Relaxed structures from a DFT study of interstitial C near the interface of HfO2/SiO2 on Si(001) (model 2)

They can include metastable forms and reference structures, such as a clean host or a free molecule. Learned potentials proposed many of the starting structures, and made any amorphous part.

A periodic cell (CH4Hf33O130Si122, charge +2), relaxed in r2SCAN:
290
Lattice="10.8885 0 0 0 10.8885 0 -0.2638 -0.329 39.0348" pbc="T T T"
O 7.932 7.965 0.209
O 2.717 8.056 0.256
O 2.649 2.548 0.355
Si 9 9.162 0.535
Si 7.321 1.609 0.604
Si 1.633 6.875 0.575
Si 1.553 1.397 0.723
Si 8.947 3.427 0.685
Si 6.819 6.858 0.672
Si 3.826 9.177 0.713
Si 3.724 3.695 0.776
Si 10.757 8.009 1.73
Si 5.444 2.505 1.851
Si 10.744 2.524 1.939
Si 8.012 5.215 1.907
Si 2.657 10.708 2.035
Si 8.071 10.752 2.029
Si 2.599 5.299 2.061
Si 5.344 8.022 2.072
Si 9.443 6.623 3.185
Si 1.198 9.326 3.248
Si 4.072 1.19 3.298
Si 1.185 3.928 3.321
Si 6.673 3.904 3.313
Si 9.495 1.142 3.371
Si 4 6.619 3.389
Si 6.681 9.421 3.377
Si 2.641 2.563 4.63
Si 8.095 7.989 4.624
Si 8.076 2.544 4.662
Si 5.345 5.241 4.724
Si 10.744 5.303 4.674
Si 2.582 8 4.661
Si 10.819 10.669 4.717
Si 5.334 10.744 4.758
Si 1.302 1.183 6.008
Si 9.409 3.92 6.028
Si 1.244 6.638 6.027
Si 6.726 6.635 6.01
Si 9.428 9.33 6.045
Si 3.944 9.354 6.039
Si 6.722 1.213 6.058
Si 3.966 3.904 6.057
Si 10.808 2.548 7.364
Si 5.359 2.566 7.423
Si 2.607 5.286 7.405
Si 8.061 5.282 7.403
Si 5.337 7.984 7.377
Si 10.789 7.983 7.418
Si 2.617 10.722 7.42
Si 8.068 10.714 7.405
Si 3.999 1.188 8.747
Si 9.44 1.202 8.736
Si 1.253 3.915 8.745
Si 6.698 9.338 8.739
Si 6.715 3.94 8.783
Si 3.976 6.644 8.767
Si 9.421 6.628 8.762
Si 1.253 9.354 8.772
Si 2.647 2.567 10.09
Si 8.12 2.589 10.132
Si 5.341 5.295 10.147
Si 10.768 5.26 10.122
Si 8.059 7.988 10.126
Si 5.348 10.704 10.102
Si 10.747 10.697 10.118
Si 2.623 8.011 10.157
Si 1.253 1.196 11.372
Si 6.744 1.18 11.395
Si 3.999 3.907 11.483
Si 1.213 6.63 11.465
Si 6.714 6.646 11.509
Si 9.384 9.346 11.513
Si 4.005 9.382 11.509
Si 9.455 3.948 11.565
Si 2.575 -0.105 12.782
Si 0.006 2.526 12.829
Si 5.426 2.509 12.779
Si 2.59 5.281 12.803
Si 8.036 5.304 12.946
Si 5.404 8.047 12.89
Si 10.727 7.954 12.878
Si 8.021 10.751 12.857
Si 9.479 1.189 14.128
Si 3.955 1.264 14.105
Si 3.99 6.634 14.107
Si 1.246 9.375 14.105
Si 1.366 3.854 14.24
Si 6.711 3.826 14.254
Si 6.652 9.493 14.333
Si 9.333 6.701 14.374
Si 4.952 4.918 15.347
Si 10.53 4.934 15.405
Si 2.788 8.178 15.39
Si 3.386 3.133 15.46
Si 10.642 10.553 15.467
Si 8.359 2.662 15.564
Si 4.859 10.556 15.576
Si 8.268 8.476 15.727
O 9.411 3.861 15.904
O 3.857 9.305 15.911
O 9.52 9.482 16.023
H 0.404 0.303 16.641
O 2.053 7.478 16.649
O 0.446 5.333 16.733
H 5.259 5.275 16.76
O 8.025 1.891 16.949
O 5.029 0.423 17.009
O 3.786 2.73 17.017
O 7.543 8.332 17.194
Si 1.171 6.483 17.555
Si 4.633 1.703 17.949
O -0.009 7.35 18.22
Si 7.593 1.465 18.465
O 7.537 10.719 18.508
O 6.074 2.085 18.62
O 2.139 5.65 18.551
Si 7.566 9.108 18.637
O 3.859 7.491 19.097
O 3.57 1.514 19.178
O 8.9 8.643 19.423
O 4.204 10.007 19.436
O 8.649 2.037 19.549
O 6.324 8.523 19.521
Si 10.335 7.913 19.627
Si 3.07 6.221 19.732
Si 4.754 8.57 19.907
O 4.198 5.212 20.249
Si 3.632 0.353 20.278
O 0.58 8.788 20.301
O 10.459 3.83 20.565
O 9.948 6.612 20.582
Si 9.651 2.419 20.811
O 6.806 5.825 20.778
O 2.016 6.584 20.934
O 2.221 -0.114 20.97
O 10.738 1.176 21.001
Si 5.435 5.147 21.29
O 4.568 0.723 21.525
O 4.262 8.391 21.459
O 5.587 3.591 21.658
Hf 8.269 6.712 21.749
O 6.978 10.482 21.715
Hf 0.257 5.258 21.832
Hf 1.942 8.532 21.753
Si 1.009 0.563 21.938
O 8.773 2.466 22.183
O 9.117 8.654 22.232
Si 5.703 0.247 22.53
O 6.837 7.984 22.672
Si 7.721 9.385 22.668
O 0.658 10.038 22.708
O 5.097 5.784 22.804
O 1.675 1.591 22.944
O 9.226 5.449 22.851
O 0.022 3.708 23.048
O 0.569 7.388 22.992
O 2.044 5.051 23.137
O 6.121 1.519 23.456
Hf 5.437 3.543 23.595
Hf 4.927 7.745 23.639
O 2.924 8.225 23.553
O 5.417 10.018 23.707
Hf 9.144 3.346 23.919
O 8.184 10.103 24.046
Hf 1.639 3.213 24.123
Hf 10.362 8.898 24.06
O 3.702 2.822 24.283
O 7.226 4.013 24.259
Hf 1.958 6.587 24.483
O 8.943 7.761 25.022
Hf 6.723 0.391 25.223
O -0.112 2.432 25.214
O 3.826 6.556 25.178
O 8.287 1.88 25.278
O 6.149 7.544 25.314
O 0.648 5.241 25.356
O 0.096 10.28 25.44
O 0.652 7.847 25.629
O 5.238 4.379 25.836
O 9.115 4.493 25.928
O 5.851 1.954 26.118
O 2.067 3.347 26.145
Hf 9.975 6.361 26.14
Hf 9.831 0.853 26.303
Hf 3.953 2.732 26.37
Hf 7.188 3.604 26.366
Hf 7.498 8.566 26.503
O 5.746 10.056 26.474
O 8.246 10.483 26.547
Hf 5.173 6.298 26.745
Hf 0.233 3.726 27.014
O 3.372 0.951 27.24
O 3.122 8.781 27.238
Hf 1.215 9.443 27.163
O 6.871 5.252 27.504
O 8.947 7.533 27.537
O 9.748 2.335 27.708
O 0.083 0.069 27.909
O -0.148 5.562 27.87
O 6.238 7.794 27.888
Hf 4.514 10.11 28.136
O 3.828 6.198 28.239
O 7.252 2.794 28.273
O 3.928 3.489 28.262
O 1.118 2.724 28.527
O 0.735 8.012 28.459
Hf 2.903 1.902 29.107
O 6.506 10.125 29.116
O 2.321 10.019 29.201
Hf 9.951 7.1 29.316
Hf 2.718 7.724 29.26
O 4.597 0.822 29.468
Hf 10.543 1.412 29.473
Hf 7.209 4.516 29.453
Hf 6.594 1.29 29.559
O 8.621 0.839 29.739
O 8.947 5.378 29.737
O 4.45 8.623 29.688
Hf 4.163 4.801 29.935
O 5.982 6.039 29.95
Hf 6.381 8.124 29.94
O 5.684 3.231 30.209
O 8.54 8.39 30.169
O 1.597 1.235 30.514
O 2.8 6.083 30.548
O 2.891 3.344 30.668
O 10.513 10.45 30.768
O -0.108 6.354 30.999
O 1.714 8.199 31.039
O 10.572 2.804 31.082
Hf 1.599 10.164 31.161
Hf 8.535 10.294 31.223
O 7.864 3.842 31.37
O 6.889 1.166 31.527
Hf 9.791 4.648 31.564
O 6.724 9.314 31.735
Hf 1.579 2.697 32.064
O 4.989 4.788 32.065
Hf 6.248 2.977 32.241
Hf 1.598 6.507 32.246
O 3.312 10.066 32.224
O 0.926 4.542 32.517
O 5.55 7.352 32.479
C 3.989 2.146 32.739
O 1.113 0.67 32.924
Si 4.801 6.019 33.104
Si 6.263 8.651 33.143
O 4.681 1.191 33.181
O 8.906 10.354 33.2
O 9.075 5.3 33.277
O 3.263 6.352 33.353
O 0.585 7.546 33.593
Si 3.99 10.505 33.562
O 5.223 9.591 33.995
O 7.515 8.389 34.132
O 6.454 3.27 34.177
Si 1.548 0.833 34.462
O 1.61 2.521 34.479
O 5.656 5.772 34.452
Si 8.622 9.534 34.566
O 2.97 0.077 34.73
Si 9.27 5.093 34.85
O 10.216 3.767 35.047
Si 0.041 7.601 35.09
Si 6.385 4.523 35.177
O 9.959 8.894 35.226
O 10.025 6.334 35.536
Si 0.82 3.514 35.576
O 0.568 0.389 35.653
O 7.882 4.897 35.651
O 1.666 4.85 35.778
O 7.939 10.402 35.784
O 1.335 7.51 36.106
O 5.472 4.258 36.483
Si 1.934 6.139 36.739
O 0.72 2.641 36.938
O 3.547 6.184 36.949
Si 0.158 1.122 37.044
O 9.45 1.113 37.207
Si 8.308 -0.037 37.285
Si 4.676 5.172 37.536
O 7.048 0.622 38.103
O 1.144 5.851 38.15
O 8.947 9.617 38.153
O 0.819 0.41 38.335
H 9.061 3.526 38.349
O 5.752 6.03 38.39
O 3.924 4.09 38.456
H 4.188 9.44 38.539

A periodic cell (CH4Hf33O130Si122, charge +2), relaxed in r2SCAN:
290
Lattice="10.8885 0 0 0 10.8885 0 -0.2638 -0.329 39.0348" pbc="T T T"
O 7.931 8.021 0.21
O 2.625 2.594 0.343
O 2.732 8.05 0.255
Si 7.318 1.654 0.637
Si 1.62 6.901 0.634
Si 9.005 9.211 0.573
Si 8.94 3.462 0.73
Si 1.542 1.442 0.763
Si 3.691 3.727 0.842
Si 6.825 6.944 0.767
Si 3.817 9.192 0.756
Si 10.751 8.048 1.752
Si 5.43 2.542 1.861
Si 8.003 5.258 1.932
Si 10.737 2.553 1.974
Si 2.643 10.737 2.046
Si 8.061 10.79 2.043
Si 2.577 5.326 2.112
Si 5.334 8.076 2.139
Si 9.437 6.66 3.219
Si 4.062 1.219 3.321
Si 6.663 3.932 3.336
Si 1.193 9.355 3.28
Si 9.486 1.168 3.402
Si 1.166 3.954 3.373
Si 3.993 6.645 3.434
Si 6.679 9.474 3.429
Si 2.632 2.585 4.649
Si 8.086 8.023 4.645
Si 8.065 2.569 4.675
Si 5.336 5.262 4.747
Si 10.727 5.332 4.703
Si 2.572 8.024 4.683
Si 10.809 10.692 4.738
Si 5.318 10.783 4.785
Si 1.296 1.202 6.032
Si 6.721 6.657 6.032
Si 6.715 1.243 6.085
Si 3.958 3.921 6.083
Si 9.394 3.939 6.054
Si 1.236 6.661 6.054
Si 3.935 9.376 6.065
Si 9.421 9.351 6.074
Si 5.35 2.585 7.439
Si 10.797 2.565 7.372
Si 2.596 5.303 7.415
Si 8.047 5.298 7.417
Si 5.326 8.001 7.386
Si 10.783 8.001 7.431
Si 2.606 10.738 7.435
Si 8.055 10.734 7.415
Si 3.992 1.2 8.763
Si 9.432 1.214 8.751
Si 1.245 3.925 8.759
Si 6.703 3.956 8.804
Si 9.417 6.639 8.773
Si 3.967 6.657 8.78
Si 1.244 9.368 8.791
Si 6.689 9.351 8.754
Si 2.635 2.573 10.092
Si 8.112 2.6 10.133
Si 10.757 5.267 10.123
Si 8.054 7.994 10.12
Si 5.337 10.711 10.105
Si 10.733 10.704 10.122
Si 5.323 5.303 10.152
Si 2.615 8.022 10.161
Si 1.244 1.196 11.38
Si 6.74 1.182 11.399
Si 3.985 3.907 11.493
Si 1.207 6.632 11.468
Si 6.71 6.65 11.504
Si 9.377 9.343 11.519
Si 3.997 9.389 11.521
Si 9.45 3.951 11.573
Si 2.561 -0.108 12.78
Si -0.001 2.529 12.822
Si 5.415 2.504 12.769
Si 2.576 5.279 12.8
Si 8.015 10.747 12.846
Si 8.02 5.298 12.934
Si 5.407 8.047 12.872
Si 10.72 7.951 12.872
Si 9.475 1.181 14.122
Si 3.945 1.261 14.107
Si 3.995 6.632 14.086
Si 1.236 9.366 14.116
Si 6.696 3.816 14.25
Si 1.344 3.862 14.251
Si 6.65 9.486 14.332
Si 9.32 6.69 14.363
Si 4.936 4.911 15.331
Si 3.369 3.131 15.438
Si 10.492 4.92 15.39
Si 2.806 8.172 15.356
Si 8.344 2.647 15.534
Si 4.86 10.542 15.543
Si 10.626 10.543 15.461
Si 8.268 8.459 15.697
O 9.384 3.845 15.928
O 3.855 9.299 15.929
O 9.502 9.478 16.054
H 0.381 0.293 16.645
O 2.117 7.421 16.636
O 0.362 5.34 16.756
H 5.233 5.263 16.752
O 8.016 1.856 16.937
O 5.056 0.392 17.005
O 3.793 2.725 17.014
O 7.563 8.286 17.203
Si 1.165 6.477 17.496
Si 4.64 1.681 17.902
O 0.032 7.428 18.166
Si 7.583 1.425 18.429
O 7.571 10.674 18.55
O 6.069 2.038 18.637
O 2.066 5.621 18.556
Si 7.568 9.064 18.618
O 3.57 1.468 19.145
O 3.893 7.384 19.099
O 4.151 9.919 19.412
O 8.637 1.997 19.542
O 6.326 8.499 19.543
O 8.845 8.516 19.503
Si 10.354 7.892 19.576
Si 3.048 6.139 19.699
Si 4.751 8.505 19.876
Si 3.64 0.308 20.223
O 4.131 5.091 20.248
O 0.556 8.766 20.328
O 10.011 6.554 20.508
O 10.496 3.723 20.591
O 6.744 5.767 20.708
Si 9.653 2.32 20.774
O 2.025 6.542 20.934
O 2.244 -0.161 20.97
O 10.727 1.068 20.965
Si 5.398 5.064 21.245
O 4.25 8.337 21.442
O 4.591 0.677 21.468
Hf 8.24 6.719 21.543
O 5.59 3.522 21.665
Hf 1.982 8.486 21.693
Hf 0.229 5.215 21.765
O 7.014 10.492 21.809
Si 1.014 0.5 21.904
O 8.809 2.362 22.182
O 9.094 8.666 22.282
Si 5.666 0.217 22.532
O 6.801 7.917 22.579
O 9.123 5.434 22.679
Si 7.658 9.313 22.719
O 0.695 9.982 22.708
O 5.065 5.711 22.775
O 1.619 1.576 22.908
O 0.569 7.299 22.977
O -0.032 3.788 23.134
O 2.077 4.967 23.123
O 6.028 1.481 23.507
O 2.902 8.156 23.529
Hf 5.381 3.564 23.59
Hf 4.91 7.713 23.573
O 5.323 9.955 23.661
Hf 9.086 3.292 23.876
Hf 10.396 8.784 23.957
Hf 1.61 3.161 24.111
O 7.967 9.884 24.216
O 3.689 2.801 24.33
O 7.186 3.968 24.28
Hf 1.984 6.497 24.434
O 8.978 7.628 24.928
Hf 6.628 0.37 25.242
O -0.137 2.371 25.211
O 3.832 6.526 25.182
O 6.162 7.488 25.237
O 8.249 1.828 25.261
O 0.672 5.197 25.368
O -0.002 10.195 25.383
O 0.684 7.784 25.627
O 5.238 4.346 25.892
O 9.118 4.419 25.933
O 2.031 3.297 26.144
Hf 9.977 6.277 26.082
Hf 9.795 0.796 26.265
O 5.834 1.913 26.251
Hf 7.578 8.553 26.329
Hf 3.913 2.715 26.429
Hf 7.182 3.538 26.372
O 5.674 9.981 26.419
O 8.183 10.501 26.607
Hf 5.223 6.286 26.697
Hf 0.228 3.658 27.008
Hf 1.132 9.329 27.03
O 3.313 0.936 27.213
O 3.037 8.85 27.311
O 9.088 7.617 27.427
O 6.921 5.221 27.493
O 9.754 2.241 27.712
O 6.393 7.741 27.789
O 0.071 -0.033 27.877
O -0.147 5.532 27.859
Hf 4.514 10.176 28.102
O 3.871 6.202 28.219
O 7.339 2.791 28.33
O 3.808 3.463 28.33
O 1.127 2.667 28.532
O 0.84 8.059 28.559
O 6.512 10.115 29.039
Hf 2.866 1.754 29.188
Hf 10.015 7.075 29.214
O 4.746 0.973 29.266
Hf 2.793 7.678 29.254
Hf 10.554 1.322 29.429
Hf 7.216 4.56 29.418
O 2.568 10.396 29.362
Hf 6.693 1.227 29.542
O 4.503 8.624 29.593
O 8.949 5.413 29.75
Hf 6.447 8.142 29.8
O 8.685 0.707 29.93
Hf 4.109 4.746 29.925
O 5.943 6.036 29.944
O 8.597 8.323 30.063
O 5.696 3.306 30.186
O 2.688 6 30.474
O 1.416 1.295 30.554
O -0.183 10.243 30.761
O 2.974 3.184 30.867
O 10.488 2.888 31.045
O -0.078 6.51 30.979
O 2.106 8.3 31.174
Hf 8.79 10.055 31.244
Hf 1.827 10.265 31.241
O 7.872 3.881 31.424
O 6.701 1.252 31.51
Hf 9.807 4.778 31.556
O 6.841 9.226 31.644
O 3.61 0.005 32.044
Hf 1.381 2.736 32.04
Hf 6.255 3.056 32.095
O 4.924 4.743 32.121
Hf 1.611 6.592 32.265
O 0.871 4.631 32.459
O 5.489 7.377 32.529
O 1.16 0.714 32.939
Si 4.785 6.025 33.125
Si 6.275 8.69 33.074
O 9.041 5.4 33.249
O 8.933 10.312 33.212
O 3.244 6.314 33.379
Si 4.254 0.061 33.488
O 5.104 1.567 33.591
O 0.548 7.549 33.61
O 5.278 9.764 33.785
O 7.476 8.408 34.121
O 1.673 2.605 34.397
O 6.16 3.194 34.379
O 5.71 5.726 34.42
Si 1.653 0.907 34.47
O 3.125 0.25 34.631
Si 8.587 9.538 34.61
C 5.396 2.131 34.762
Si 9.302 5.104 34.802
O 10.283 3.804 34.9
Si 0.016 7.618 35.128
O 9.931 8.903 35.251
Si 6.353 4.607 35.352
Si 0.86 3.57 35.541
O 9.972 6.349 35.541
O 7.917 4.732 35.56
O 0.718 0.413 35.657
O 1.656 4.925 35.769
O 7.896 10.413 35.792
O 1.303 7.539 36.121
O 5.49 4.395 36.64
Si 1.915 6.185 36.799
O 0.725 2.676 36.863
O 3.532 6.25 36.944
Si 0.194 1.144 37.035
O 9.483 1.109 37.063
Si 8.317 -0.004 37.305
Si 4.62 5.295 37.688
O 7.086 0.703 38.096
O 1.122 5.879 38.178
O 8.96 9.659 38.159
O 0.81 0.469 38.344
H 9.058 3.52 38.377
O 3.848 4.181 38.511
O 5.696 6.168 38.477
H 4.187 9.442 38.575

A periodic cell (CH4Hf33O130Si122, charge +2), relaxed in r2SCAN:
290
Lattice="10.8885 0 0 0 10.8885 0 -0.2638 -0.329 39.0348" pbc="T T T"
O 7.925 7.985 0.188
O 2.716 8.057 0.261
O 2.629 2.563 0.37
Si 7.34 1.635 0.635
Si 1.612 6.904 0.648
Si 8.997 9.171 0.572
Si 8.957 3.439 0.733
Si 6.819 6.888 0.709
Si 1.548 1.42 0.813
Si 3.696 3.704 0.848
Si 3.816 9.184 0.756
Si 10.745 8.033 1.767
Si 5.442 2.522 1.858
Si 8.01 5.239 1.919
Si 10.741 2.538 1.997
Si 8.065 10.762 2.039
Si 2.58 5.313 2.106
Si 5.343 8.037 2.099
Si 2.656 10.715 2.075
Si 9.437 6.638 3.22
Si 4.079 1.206 3.329
Si 6.674 3.914 3.328
Si 1.195 9.337 3.291
Si 9.486 1.143 3.405
Si 1.175 3.945 3.379
Si 4.001 6.63 3.421
Si 6.677 9.44 3.409
Si 2.644 2.574 4.649
Si 8.089 8.006 4.639
Si 8.071 2.552 4.672
Si 5.346 5.249 4.736
Si 10.733 5.319 4.705
Si 2.583 8.006 4.68
Si 10.816 10.679 4.744
Si 5.332 10.757 4.779
Si 1.306 1.192 6.03
Si 6.727 6.643 6.026
Si 6.724 1.224 6.079
Si 3.97 3.912 6.078
Si 9.402 3.923 6.051
Si 1.247 6.648 6.051
Si 9.427 9.336 6.07
Si 3.943 9.361 6.061
Si 5.362 2.573 7.43
Si 10.809 2.555 7.369
Si 2.608 5.292 7.411
Si 8.057 5.287 7.41
Si 5.336 7.989 7.381
Si 10.796 7.992 7.426
Si 2.618 10.728 7.429
Si 8.067 10.723 7.412
Si 9.444 1.206 8.747
Si 6.699 9.341 8.746
Si 4.003 1.192 8.755
Si 1.258 3.916 8.755
Si 6.714 3.945 8.796
Si 3.977 6.649 8.774
Si 9.432 6.628 8.762
Si 1.254 9.364 8.787
Si 2.648 2.565 10.085
Si 8.127 2.595 10.127
Si 5.335 5.295 10.142
Si 10.771 5.26 10.115
Si 8.074 7.989 10.105
Si 5.351 10.707 10.095
Si 10.749 10.704 10.12
Si 2.627 8.017 10.154
Si 1.256 1.2 11.383
Si 6.754 1.178 11.39
Si 3.997 3.9 11.484
Si 1.219 6.627 11.46
Si 6.733 6.644 11.482
Si 9.392 9.34 11.509
Si 4.009 9.388 11.508
Si 9.466 3.947 11.568
Si 0.018 2.54 12.831
Si 5.43 2.501 12.759
Si 2.591 5.276 12.789
Si 5.438 8.05 12.84
Si 8.036 10.748 12.835
Si 2.574 10.778 12.775
Si 8.033 5.296 12.92
Si 10.734 7.949 12.862
Si 4.035 6.631 14.041
Si 9.493 1.181 14.12
Si 3.957 1.265 14.097
Si 1.25 9.36 14.11
Si 6.712 3.815 14.238
Si 1.359 3.882 14.267
Si 9.33 6.69 14.348
Si 6.664 9.489 14.311
Si 4.955 4.918 15.314
Si 2.848 8.162 15.307
Si 3.387 3.139 15.426
Si 10.499 4.94 15.405
Si 8.359 2.652 15.526
Si 4.876 10.544 15.524
Si 10.64 10.538 15.458
Si 8.276 8.46 15.675
O 9.4 3.847 15.922
O 3.877 9.295 15.904
O 9.505 9.481 16.045
H 0.393 0.282 16.645
O 2.206 7.341 16.563
H 5.248 5.278 16.733
O 0.302 5.397 16.798
O 8.025 1.877 16.938
O 5.073 0.385 16.992
O 3.812 2.727 17
O 7.569 8.292 17.19
Si 1.201 6.507 17.468
Si 4.647 1.674 17.885
O 0.153 7.591 18.087
Si 7.588 1.44 18.423
O 2.072 5.65 18.548
O 7.61 10.685 18.534
O 6.069 2.03 18.633
Si 7.588 9.082 18.592
O 3.57 1.449 19.117
O 3.993 7.336 19.087
O 4.134 9.894 19.401
Si 10.432 7.936 19.512
O 8.86 8.482 19.483
O 8.615 2.008 19.558
O 6.369 8.537 19.561
Si 3.071 6.141 19.692
Si 4.779 8.499 19.869
Si 3.65 0.303 20.208
O 4.095 5.043 20.265
O 10.088 6.56 20.348
O 0.555 8.839 20.333
O 6.679 5.832 20.616
O 10.472 3.667 20.68
Si 9.645 2.258 20.791
O 10.721 1.002 20.889
O 2.069 6.619 20.902
O 2.268 -0.133 20.997
Si 5.4 5.069 21.216
Hf 8.207 6.895 21.263
O 4.623 0.686 21.431
O 4.275 8.353 21.432
O 5.661 3.544 21.666
Hf 2.004 8.507 21.676
Hf 0.091 5.251 21.777
Si 0.995 0.508 21.884
O 7.034 10.551 21.867
O 8.841 2.206 22.223
O 9.091 8.758 22.266
O 9.067 5.681 22.446
Si 5.655 0.243 22.544
O 6.793 7.949 22.511
Si 7.643 9.329 22.742
O 0.718 10.012 22.737
O 5.061 5.712 22.754
O 1.49 1.669 22.861
O 0.586 7.319 22.933
O 1.954 4.967 23.054
O 10.641 3.947 23.308
O 5.959 1.497 23.545
Hf 4.918 7.711 23.533
O 2.917 8.149 23.506
Hf 5.38 3.594 23.586
O 5.294 9.969 23.659
Hf 10.406 8.759 23.909
Hf 9.02 3.052 23.966
Hf 1.49 3.213 24.112
O 3.607 2.964 24.297
O 7.205 3.899 24.309
O 7.883 9.807 24.286
Hf 1.991 6.49 24.393
O 9.019 7.524 24.841
O 10.627 2.244 25.227
O 3.826 6.519 25.169
O 6.16 7.492 25.195
Hf 6.502 0.312 25.301
O 8.144 1.73 25.402
O 0.772 5.124 25.403
O -0.121 10.114 25.429
O 0.695 7.725 25.579
O 5.238 4.39 25.853
O 9.104 4.338 25.972
Hf 10.023 6.187 26.02
O 1.903 3.081 26.145
O 5.722 1.944 26.209
Hf 7.694 8.463 26.208
Hf 9.706 0.695 26.384
Hf 3.862 2.819 26.378
Hf 7.123 3.498 26.409
O 5.467 10.057 26.466
Hf 5.223 6.33 26.687
O 8.089 10.393 26.667
Hf 0.139 3.557 27.033
Hf 1.048 9.263 27.047
O 9.155 7.524 27.341
O 2.968 8.954 27.276
O 3.325 1.098 27.356
O 6.862 5.174 27.533
O 6.497 7.767 27.709
O 9.68 2.161 27.824
O -0.161 5.443 27.831
O 0.041 -0.07 27.94
O 3.78 3.686 28.248
O 3.91 6.373 28.233
Hf 4.42 10.301 28.174
O 7.201 2.698 28.394
O 1.033 2.692 28.614
O 0.809 7.969 28.552
O 6.476 10.296 29.06
Hf 2.912 2.073 29.192
Hf 10.023 6.94 29.18
Hf 2.766 7.893 29.317
O 2.54 10.13 29.412
O 4.636 1.035 29.486
Hf 7.173 4.522 29.461
Hf 10.583 1.331 29.575
O 4.602 8.665 29.555
Hf 6.606 1.281 29.741
Hf 6.533 8.197 29.679
O 8.959 5.276 29.764
Hf 4.129 4.995 29.895
O 8.703 8.354 29.915
O 6.046 6.151 29.951
O 5.58 3.431 30.241
O 8.59 0.768 30.263
O 2.697 6.185 30.502
O 1.615 1.352 30.593
O 2.888 3.5 30.758
O -0.082 10.402 30.764
O -0.178 6.471 31.014
O 10.549 2.832 31.15
O 1.969 8.358 31.241
Hf 8.953 9.96 31.269
Hf 1.965 10.316 31.321
O 7.796 3.747 31.415
Hf 9.746 4.703 31.627
O 7.004 9.103 31.595
O 6.116 1.262 31.88
O 3.863 10.611 31.946
Hf 1.517 2.85 32.092
O 4.927 5.05 32.127
Hf 6.057 3.359 32.301
Hf 1.519 6.638 32.279
O 0.816 4.666 32.505
O 5.347 7.609 32.719
Si 5.098 0.298 32.759
O 1.427 0.738 33.01
O 3.799 2.581 33.149
Si 6.453 8.707 33.09
O 8.983 10.287 33.224
O 8.953 5.359 33.294
Si 4.675 6.227 33.253
O 3.11 6.401 33.432
O 0.491 7.663 33.597
O 5.806 10.084 33.669
C 4.076 1.513 33.76
O 7.637 8.316 34.119
O 6.389 3.442 34.214
O 1.286 2.733 34.405
Si 1.664 1.133 34.546
O 5.511 5.886 34.568
Si 8.647 9.533 34.644
O 3.334 1.055 34.734
Si 9.136 5.253 34.9
Si 0.042 7.706 35.141
O 10.016 3.913 35.184
Si 6.276 4.652 35.286
O 10.029 9.039 35.322
O 9.938 6.49 35.513
O 0.95 0.401 35.748
Si 0.631 3.656 35.659
O 7.752 5.124 35.7
O 1.534 4.952 35.807
O 7.87 10.356 35.803
O 1.336 7.569 36.115
O 5.383 4.275 36.548
Si 1.891 6.2 36.814
O 0.678 2.671 36.927
O 9.54 1.008 36.982
O 3.504 6.203 36.959
Si 0.242 1.107 37.077
Si 8.337 -0.048 37.295
Si 4.612 5.21 37.632
O 7.133 0.698 38.09
O 1.08 5.912 38.188
O 8.97 9.625 38.168
O 0.806 0.436 38.403
H 9.078 3.472 38.374
O 5.723 6.064 38.417
O 3.836 4.136 38.509
H 4.17 9.448 38.575
